CCSD(T)//ωB97X-D3(BJ) run on the gas-phase dissociative electron attachment e⁻ + YCl3(NH3) → YCl3⁻ + NH3 (remark: not checked against measurements) finished: thermochemical reaction threshold ΔE(0 K) = -0.06 eV
r2SCAN-D4//ωB97X-D3(BJ) run on ZnCl2⁻ formation from gaseous ZnCl2(C2H4) by electron-induced dipolar dissociation with loss of C2H4⁺ (remark: not checked against measurements) finished: thermochemical reaction threshold ΔE(0 K) = 9.33 eV
ωB97M-V//ωB97X-D3(BJ) run on Mo(CO)2(PF3)⁻ + CO channel of dissociative attachment to Mo(CO)3(PF3) in the gas phase (remark: not checked against measurements) finished: thermochemical reaction threshold ΔE(0 K) = 0.18 eV
B2GP-PLYP-D3(BJ)//ωB97X-D3(BJ) run on gas-phase DEA reaction TaF3Cl2 + e⁻ → TaF2Cl2 + F⁻ (remark: not checked against measurements) finished: thermochemical reaction threshold ΔE(0 K) = 2.40 eV
ωB97M-V//ωB97X-D3(BJ) run on dissociative ionization of gaseous CrO2H2 by electron impact to give rearranged Cr(O)H2⁺, neutral O and 2 outgoing electrons (remark: not checked against measurements; unsure, as CCSD(T) disagrees; the double hybrid and the other functionals disagree) finished: thermochemical reaction threshold ΔE(0 K) = 12.44 eV
CCSD(T)//ωB97X-D3(BJ) run on the gas-phase dissociative ionization e⁻ + ZrCpCl → ZrCp⁺ + Cl + 2 e⁻ (remark: not checked against measurements) finished: thermochemical reaction threshold ΔE(0 K) = 11.10 eV
CCSD(T)//ωB97X-D3(BJ) run on IrCl3 + O⁺ + 2e⁻ channel in the electron ionization of gas-phase IrOCl3 (remark: not checked against measurements; some of this molecule's thresholds have a large triples correction) finished: thermochemical reaction threshold ΔE(0 K) = 17.47 eV
r2SCAN-D4//ωB97X-D3(BJ) run on gas-phase ion-pair formation e⁻ + Mo(NtBu)2Cl2 → Mo(NtBu)Cl2⁻ + NtBu⁺ (rearranged) + e⁻ (remark: not checked against measurements; a ground state's spin is unsure) finished: thermochemical reaction threshold ΔE(0 K) = 9.01 eV
ωB97M-V//ωB97X-D3(BJ) run on COCl2 + Cl⁺ + 2e⁻ channel in the electron ionization of gas-phase CCl3O, parent molecule: trichloromethoxy radical (remark: not checked against measurements) finished: thermochemical reaction threshold ΔE(0 K) = 12.35 eV
r2SCAN-D4//ωB97X-D3(BJ) run on the gas-phase dissociative electron attachment e⁻ + AlH2(OSiH3) → AlH(OSiH3) + H⁻ (remark: not checked against measurements) finished: thermochemical reaction threshold ΔE(0 K) = 2.72 eV
r2SCAN-D4//ωB97X-D3(BJ) run on gas-phase dissociative ionization e⁻ + Si(OH)(OEt) → Si(OEt)⁺ + OH + 2 e⁻ (remark: not checked against measurements) finished: thermochemical reaction threshold ΔE(0 K) = 11.40 eV
B2GP-PLYP-D3(BJ)//ωB97X-D3(BJ) run on gas-phase DI process [MgF2]2 + e⁻ → MgF2 + MgF2⁺ + 2 e⁻ (remark: not checked against measurements) finished: thermochemical reaction threshold ΔE(0 K) = 15.47 eV
r2SCAN-D4//ωB97X-D3(BJ) run on the gas-phase dissociative ionization e⁻ + Ge(OH)(OtBu) → Ge(OH) + OtBu⁺ (rearranged) + 2 e⁻ (remark: not checked against measurements) finished: thermochemical reaction threshold ΔE(0 K) = 9.82 eV
CCSD(T)//ωB97X-D3(BJ) run on MoS + O⁺ + 2e⁻ channel in the electron ionization of gas-phase MoOS (remark: not checked against measurements; a large triples correction) finished: thermochemical reaction threshold ΔE(0 K) = 19.92 eV
r2SCAN-D4//ωB97X-D3(BJ) run on gas-phase dissociative ionization e⁻ + SbCl2(OEt) → SbCl2⁺ + OEt + 2 e⁻ (remark: not checked against measurements; a structure keeps a stray imaginary mode) finished: thermochemical reaction threshold ΔE(0 K) = 11.25 eV
B2GP-PLYP-D3(BJ)//ωB97X-D3(BJ) run on dissociative ionization of gaseous WF2(NH2) by electron impact to give WF2 + NH2⁺ + 2 e⁻ (remark: not checked against measurements; a ground state's spin is unsure) finished: thermochemical reaction threshold ΔE(0 K) = 14.93 eV
r2SCAN-D4//ωB97X-D3(BJ) run on gas-phase dissociative ionization e⁻ + SiCl2(thf) → SiCl2 + THF⁺ + 2 e⁻, thf: tetrahydrofuran (remark: not checked against measurements) finished: thermochemical reaction threshold ΔE(0 K) = 9.74 eV
PBE0-D3(BJ)//ωB97X-D3(BJ) run on gas-phase dissociative electron attachment e⁻ + Ag(MeCp) → Ag⁻ + MeCp (remark: not checked against measurements) finished: thermochemical reaction threshold ΔE(0 K) = 0.21 eV
B2GP-PLYP-D3(BJ)//ωB97X-D3(BJ) run on the gas-phase dissociative electron attachment e⁻ + SbO2Br → SbOBr⁻ + O (remark: not checked against measurements) finished: thermochemical reaction threshold ΔE(0 K) = 0.27 eV
PBE0-D3(BJ)//ωB97X-D3(BJ) run on gas-phase ion-pair dissociation e⁻ + SbS2 → SbS⁺ + S⁻ + e⁻ (remark: not checked against measurements) finished: thermochemical reaction threshold ΔE(0 K) = 8.30 eV
B2GP-PLYP-D3(BJ)//ωB97X-D3(BJ) run on Al(OH2) + Cl⁺ + 2e⁻ channel in the electron ionization of gas-phase AlCl(OH2) (remark: not checked against measurements; a structure keeps a stray imaginary mode) finished: thermochemical reaction threshold ΔE(0 K) = 18.02 eV
ωB97M-V//ωB97X-D3(BJ) run on the gas-phase dissociative electron attachment e⁻ + CF3OCF=CF2 → CF3O + C2F3⁻, parent molecule: perfluoro(methyl vinyl ether) (remark: not checked against measurements) finished: thermochemical reaction threshold ΔE(0 K) = 2.39 eV
ωB97M-V//ωB97X-D3(BJ) run on GeH3⁻ + SiF3 fragmentation channel in DEA to gaseous Si(GeH3)F3 (remark: not checked against measurements) finished: thermochemical reaction threshold ΔE(0 K) = 1.79 eV
ωB97M-V//ωB97X-D3(BJ) run on dissociative ionization of gaseous AlH(OH)2 by electron impact to give AlH(OH) + OH⁺ + 2 e⁻ (remark: not checked against measurements) finished: thermochemical reaction threshold ΔE(0 K) = 18.56 eV